Computed values

Formula; Case; Method; Remark; Hf 4f7/2 binding energy (referenced to the vacuum level of the adsorbate-free surface, calibrated to one measured line) [eV]
amorphous HfO₂ with a surface fluorine density of 6.7 nm⁻²; "surface Hf atom (bonded to 6 O, and to F of the adsorbate; 3.7 Å below the adsorbate-free surface's top heavy atom) beside intact adsorbed SiF4, adsorbed at an areal density of 0.84/nm²"; HSE06 ΔSCF on r2SCAN+rVV10 geometries; "its lab check passed, but had no case like this; one small patch, and a learned potential made the glass; the surface is metastable, as it has a lower form; its calibration, in a metal, may not carry over; a bond of the surface opens; less sure for a transition metal in a compound"; 22.29
Si₀.₅Ge₀.₅(100) with all dimers as OH–Si–Ge–H, alternating in orientation along the row; Hf atom (bonded to 4 Cl, and to O of the surface) of intact adsorbed HfCl4, adsorbed at an areal density of 0.82/nm²; PBEsol ΔSCF on r2SCAN+rVV10 geometries; "its lab check passed, but had no case like this; one random arrangement of the alloy; its calibration, in a metal, may not carry over; less sure, as electrons probably drifted into a level that the hole pulls down; less sure for a transition metal in a compound"; 21.80